ordered CrHf0.5Zr0.5TaC3 (Pmm2, #25), 1:1 superlattice by r²SCAN → magnetic moment per atom 0.4 Bohr magnetons per atom
Ni2Pd2Au (Pmmm, #47), 1:1 superlattice by r²SCAN → magnetic moment per atom 0.4 Bohr magnetons per atom
HfCoPdIn (P4/nmm) by r²SCAN → magnetic moment per atom 0.3 Bohr magnetons per atom
Ba2CrWNi2As4 (C222, #21), 1:1 superlattice by DFT-LDA → magnetic moment per atom 0.3 Bohr magnetons per atom
Li2TiCrSe4 (P2/m, #10) by HSE → magnetic moment per atom 0.5 Bohr magnetons per atom
MnCoZn2 (P4/mmm) by HSE → magnetic moment per atom 1.4 Bohr magnetons per atom
FeCo2Ir2ZnGa2 (P4mm, #99), 1:1 superlattice by vdW-DF2 → magnetic moment per atom 0.6 Bohr magnetons per atom
MnCo3Ga2 (Cmmm) by DFT-LDA → magnetic moment per atom 0.7 Bohr magnetons per atom
MoCo3Pt4 (I4/mmm, #139) by r²SCAN → magnetic moment per atom 0.9 Bohr magnetons per atom
BaSrCuO3 (Pmmm, #47), 1:1 superlattice by r²SCAN (remark: doubtful) → magnetic moment per atom 0.0 Bohr magnetons per atom
diiron boride (I4/mcm, #140) by v2-sregTM → magnetic moment per atom 1.3 Bohr magnetons per atom; vs experiment: saturation moment per atom = 1.27 μB (CuAl2 type)
FePtAuCu (I-4m2, #119) by r2SCAN+rVV10 → magnetic moment per atom 0.9 Bohr magnetons per atom